DFT results

Crystal  Symmetry  Case  Theory  Result
HfTa₂C₂  Immm, No. 71  -  DFT-PBEsol  volume 13.4 Å³/atom
MgHgF4  Cmc21  -  r²SCAN+rVV10  magnetic moment 0.00 μB/atom
Zn2Ge3O8  P4332  (100) surface  DFT-r2SCAN  ionization potential 6.84 eV
Sc₄C₃  I4̄3d, No. 220  atoms: as cut  G0W0 from r²SCAN  computed band gap by G0W0 0.99 eV
Bi₄GeS₇  P3̄m1, No. 164  -  r²SCAN+rVV10  computed least direct gap 0.96 eV
InSiS₃  P3̄1m, No. 162  -  HSE06 with spin-orbit coupling where it matters, at 300 K  density-of-states mass of the holes in HSE06 3.71 mₑ
TiSe₅  Cmcm, No. 63  -  vdW-DF3-opt2  barrier to sliding 3.63 meV/Å²; barrier to sliding, at the harder gap if there are two 3.63 meV/Å²
MnCoSn₄  I422, No. 97  -  DFT-r2SCAN  magnetic moment 0.00 μB/atom
ScBe2  P6/mmm  (10-11) surface  r²SCAN+rVV10  surface energy 1.51 J/m2
GaSiSe  R3̄m, No. 166  -  r²SCAN+D4  density 4.21 g/cm³; energy above competing phases 3 meV/atom
kesterite Cu₂ZnSnS₄  -  -  the study of doping limits (r²SCAN+rVV10, against HSE06's band edges)  n-type doping limit below the conduction-band bottom 0.525 eV; p-type doping limit above the valence-band top 0.16 eV
NaYO2  C2/c  -  DFT-r2SCAN  magnetic moment 0.00 μB/atom
PrInS2  R-3m  -  r²SCAN+rVV10  formation energy -1.55 eV/atom
(114) Ta₃Tc surface  P4/mmm, No. 123  -  DFT-r2SCAN  surface energy 3.19 J/m2
SrOs2B2  I4/mmm  -  DFT-r2SCAN  formation energy -0.31 eV/atom
(001) Pd₅ZnS surface  P4/mmm, No. 123  -  RPBE  adsorption energy of O by RPBE 1.32 eV; adsorption energy of OH by RPBE 0.90 eV; adsorption energy of O less that of OH by RPBE 0.42 eV